Simulation summary

Mg2GeSe4 (Pnma) | r2SCAN meta-GGA | average Bader volume of Mg 6.2 Å³ | average Bader volume of Ge 15.7 Å³ | average Bader volume of Se 35.0 Å³
SrYSi3 (Cmcm) | r2SCAN meta-GGA | interband contribution to ε<sub>2</sub> at 3 eV 13 | interband contribution to ε<sub>2</sub> at 5 eV 8.1